rev-vdW-DF2 run on step Co(CH2CHCH2)* + H* → Co* + CH3CHCH2* on the Al/Co-terminated CoAl(110) surface (remark: the program warned about an electronic state) finished: Co-C distance in the transition state (breaking bond) = 2.07 Å, C-H distance in the transition state (forming bond) = 1.55 Å, magnitude of the transition state's imaginary frequency (rigid slab) = 925 cm-1, net Bader charge on the adsorbate in the transition state = -0.70 e, zero-point correction to the forward barrier = -0.07 eV